Simulation summary

compound & space group & case & theory & result \\
\hline
Gd2SnS5 & #55 & temp. 600 K & r2SCAN meta-GGA & κph ∥ a 1.2 W/m·K; lattice thermal conductivity along [010] 1.6 W/m·K; lattice part of the thermal conductivity along c 2.3 W/m·K \\
MgZnSi2P4 & I-4 & at 600 K & r2SCAN meta-GGA & phononic part of the thermal conductivity 8.8 W/m·K; isotopically pure lattice thermal conductivity 8.9 W/m·K; lattice thermal conductivity at a grain size of 100 nm 4.3 W/m·K; lattice thermal diffusivity (D_lat) 4.4 mm²/s; volumetric heat capacity at constant volume 1.98 MJ/(m³ K); heat-capacity-weighted mean anharmonic linewidth relative to frequency (%) 1.6 \\